Computed values

Compound; Space group; Method; Formation energy from the elements [eV/atom]
TiAl5; R-3c; MS1; -0.2
CaTi2O4; Cmcm; r2SCAN; -3.2
ordered Rb0.5K0.5PF4; C2; PET-MAD-S 1.6 (machine-learned potential); -2.7
Pt3Ni2Au; P4/mmm; PET-OMat-S (machine-learned potential); 0.0